DFT results

HfSiO4 (I41/amd), interstitial H, net spin 0 μB at charge +1 and 1 μB at charge 0; HISS (remark: one charge is never the lowest (negative U)); mass-weighted displacement ΔQ between the charge states (+1/0): 3.59 amu^½ Å; largest displacement of an atom between the charge states (+1/0): 0.72 Å
InGaZnO4 with an amorphous structure, 24 Zn atoms, undefected host, quenched structure no. 2; r²SCAN (remark: not checked against measurements; a learned potential made the glass); standard deviation over atoms of the initial-state Zn 1s shift: 0.33 eV; lowest initial-state Zn 1s binding-energy shift (relative to their mean): -0.71 eV; highest initial-state Zn 1s binding-energy shift (relative to their mean): 0.55 eV
Ru(0001) slab with an ordered (2×2) overlayer of O adatoms in threefold hcp positions (¼ monolayer), surface Ru atom (bonded to O and 9 Ru, and to Cl of the adsorbate; 1.1 Å below the adsorbate-free surface's top heavy atom; one of 2 alike) beside reacted HCl (split into Cl (on Ru) and H (on Ru)), adsorption density 0.99 nm⁻²; r2SCAN+rVV10 (remark: other products may be lower); bond length Ru-O: 2.03 Å; shortest bond length Ru-Ru: 2.58 Å; longest bond length Ru-Ru: 2.86 Å; bond length Ru-Cl (to the adsorbate): 2.50 Å
gaseous RuO3(SiH2ClO)Cl; ωB97X-D3(BJ) (remark: a species has a lower, rearranged form); dipole moment: 2.63 D
W-Rh compound WRh3 (P63/mmc, No. 194), single-crystalline, (10-10) top surface, in-plane current with I ⟂ [0001], specularity parameter p = 0 at all surfaces; r2SCAN + a Boltzmann size-effect model (remark: not checked against measurements; its bulk resistivity comes from a calculation that missed its lab check); square-wire resistivity at 295 K (5 nm wide): 46.4 μΩ cm; square-wire resistivity at 295 K (10 nm wide): 34.8 μΩ cm; square-wire resistivity at 295 K (20 nm wide): 28.8 μΩ cm
hydroxylated m-ZrO2(-111), bridging OH coverage 4.5 nm⁻², reaction [C4H12NSi]* + Ru(EtCp)2 → EtCp* + [C4H12NSi]Ru(EtCp)* (Ru(EtCp)2 = bis(ethylcyclopentadienyl)ruthenium) at a full inhibitor layer of bis(dimethylamino)dimethylsilane (bound by SiMe2(NMe2)2 + H* → SiC4H12N* + C2H7N; 2.3 per nm²), supercell area 1.33 nm², p_gas = 10 Pa; transition-state theory on HSE06-D3(BJ)//r2SCAN+rVV10 (remark: not checked against measurements; from a constrained structure, not a true saddle; the reference layer relaxed to a lower form; with estimated vibrations); Arrhenius activation energy of the reaction from the adsorbed state (250 °C): 5.79 eV; log10 of the rate constant of the reaction from the adsorbed state in s⁻¹ (250 °C): -43.3; log10 of the reaction probability per collision (250 °C): -56.3
gas-phase ion-pair formation e⁻ + As(OEt)3 → As(OEt)2⁺ + OEt⁻ + e⁻; r2SCAN-D4//ωB97X-D3(BJ) (remark: not checked against measurements); thermochemical threshold energy at 0 K: 8.31 eV
dried amorphous SiO2 surface with strained, exposed Si and a free OH density of 1.4 nm⁻², C atom (in C2H4; bonded to 2 H and C, and to O of the surface) of reacted C2H4 (inserted into a surface Si-O bond), adsorption density 0.69 nm⁻²; r2SCAN+rVV10 (remark: one small patch, and a learned potential made the glass; the surface is metastable, as it has a lower form; other products may be lower); bond length C-H: 1.09 Å; bond length C-C: 1.52 Å; bond length C-O (to the surface): 1.44 Å; height above the adsorbate-free surface's top heavy atom: -0.6 Å
entrance-channel complex of the gas-phase Al(CH3)3 + Si(NH2)(OSiH3)3 → Al(NHSi(OSiH3)3)(CH3)2 + CH4 reaction, singlet; second reactant: a molecular model of an amino group on oxide; surface modeled: silicon oxynitride; PBE0-D3(BJ)//ωB97X-D3(BJ) (remark: not checked against measurements); enthalpy at 298 K relative to the separated reactants: -91.7 kJ/mol
isolated neutral N–Hf atom pair, vs. E_cm, classical scattering on the repulsive part of V(r), lowest state found; scalar-relativistic r2SCAN (remark: not checked against measurements); momentum-transfer cross section (at 100 eV): 2.62 Å²; momentum-transfer cross section (at 300 eV): 1.63 Å²; momentum-transfer cross section (at 1000 eV): 0.841 Å²; momentum-transfer cross section (at 3000 eV): 0.402 Å²
gas-phase abstraction Ru(PhEt)(chd) + H → Ru(cyclo[C(CH2CH2)CHCHCHCHCH])(chd) + H2, PhEt: ethylbenzene, chd: 1,3-cyclohexadiene; r2SCAN-D4//ωB97X-D3(BJ) (remark: the same calculation in ωB97M-V missed its lab check on activation energies); activation enthalpy at 298 K (from separated reactants, doublet path): 9.4 kJ/mol
amorphous In-Zn oxide (In:Zn = 5:1), Zn atom (neighbours O at 1.97, 2.02, 2.07 and 2.08 Å; H at 1.70 Å; nearest metal Zn at 2.76 Å; 1.7 Å from the defect) at an O vacancy holding two H (charge +1; as two H on metals; the missing O was bonded to 3 In; nearest metals In at 2.1 Å, In at 2.1 Å, In at 2.2 Å, Zn at 3.3 Å and Zn at 3.4 Å); HSE06 on r2SCAN geometries (remark: a learned potential made the glass; the structure isn't a minimum in HSE06; the isotropic part lacks core polarization; this form is never the stable one in HSE06); isotropic ⁶⁷Zn hyperfine coupling: -60.3 MHz; principal ⁶⁷Zn hyperfine value (smallest in size): -46.8 MHz; principal ⁶⁷Zn hyperfine value (middle in size): -56.4 MHz; principal ⁶⁷Zn hyperfine value (largest in size): -77.6 MHz